compound, symmetry, case, functional, result
β′-Mg9Si5, -, negative charge carriers (e⁻), HSE06 with spin–orbit coupling, highest power factor over relaxation time (300 K) 14 ×10¹⁰ W/(m K² s); highest power factor over relaxation time (600 K) 37 ×10¹⁰ W/(m K² s); highest power factor over relaxation time (900 K) 59 ×10¹⁰ W/(m K² s)
Ti6NiBi2, P-62m, -, r2SCAN, states at Fermi level with spin-orbit coupling 0.49 per eV per atom
BaSrInNbO6, F-43m, hole transport, r²SCAN with spin–orbit coupling, Seebeck coefficient at 900 K (doping 1e+18 per cm³) 859 μV/K; Seebeck coefficient at 900 K (doping 1e+19 per cm³) 661 μV/K; Seebeck coefficient at 900 K (doping 1e+20 per cm³) 463 μV/K; Seebeck coefficient at 900 K (doping 1e+21 per cm³) 266 μV/K
LaScO2S, P4mm, negative charge carriers (e⁻), HSE06 with spin–orbit coupling, Seebeck coefficient at 900 K (doping 1e+18 per cm³) -707 μV/K; Seebeck coefficient at 900 K (doping 1e+19 per cm³) -510 μV/K; Seebeck coefficient at 900 K (doping 1e+20 per cm³) -317 μV/K; Seebeck coefficient at 900 K (doping 1e+21 per cm³) -162 μV/K
HgZnS2, Pmn2_1, negative charge carriers (e⁻), HSE06 with spin–orbit coupling, Seebeck coefficient at 300 K (doping 1e+18 per cm³) -250 μV/K; Seebeck coefficient at 300 K (doping 1e+19 per cm³) -92 μV/K; Seebeck coefficient at 300 K (doping 1e+20 per cm³) -25 μV/K
AgSb5O13, Cmcm, T = 300 K, r2SCAN, frequency below which heat is carried in 100 nm grains (50%) 110 cm-1; frequency below which heat is carried in 100 nm grains (90%) 289 cm-1
CaMgSn, P4/nmm, T = 600 K, r2SCAN, frequency below which heat is carried in 100 nm grains (50%) 67 cm-1; frequency below which heat is carried in 100 nm grains (90%) 183 cm-1
InGeSe, R-3m, T = 300 K, r²SCAN+rVV10, median speed (heat carriers along the best direction) 1.5 km/s; median lifetime (heat carriers along the best direction) 54 ps
Ca4(CN2)N2, Pnma, holes, r²SCAN with spin–orbit coupling, highest power factor over relaxation time (300 K) 9.6 ×10¹⁰ W/(m K² s); highest power factor over relaxation time (600 K) 12 ×10¹⁰ W/(m K² s); highest power factor over relaxation time (900 K) 12 ×10¹⁰ W/(m K² s)
SrUO4, R-3m, holes, r²SCAN with spin–orbit coupling, highest power factor over relaxation time (300 K) 28 ×10¹⁰ W/(m K² s); highest power factor over relaxation time (600 K) 40 ×10¹⁰ W/(m K² s); highest power factor over relaxation time (900 K) 44 ×10¹⁰ W/(m K² s)
Ba5Sb2O2, P4/mmm, holes, HSE06 with spin–orbit coupling, highest power factor over relaxation time (300 K) 3.1 ×10¹⁰ W/(m K² s); highest power factor over relaxation time (600 K) 9.6 ×10¹⁰ W/(m K² s); highest power factor over relaxation time (900 K) 17 ×10¹⁰ W/(m K² s)
La3WO6Cl3, P6_3/m, T = 600 K, r2SCAN, lattice thermal conductivity (a) 1.3 W/(m K); lattice thermal conductivity (b) 1.3 W/(m K); lattice thermal conductivity (c) 2.8 W/(m K)